Calculated properties

compound	space group	functional	mean atomic volume [Å^3/atom]
CrRu2	C2/m	r2SCAN	12.9
Nb₂S₁₀Sn₃	C2/m	PET-MAD-S 1.6+D3(BJ) (machine-learned potential)	22.1
Hf₃N₆TaTi₂	C2/m	PBEsol	10.6
CoMo₅Ta₆	Immm	r2SCAN+rVV10	16.1
BiRbSn	Cmc2₁	PET-OMat-S+D3(BJ) (machine-learned potential)	40.4
PtRhRu₂	P4mm	BEEF-vdW	14.5
Bi₃InSe₆	Cmc2₁	PET-OMat-S+D3(BJ) (machine-learned potential)	28.3
LaNi₇Y	R3m	r2SCAN	14.3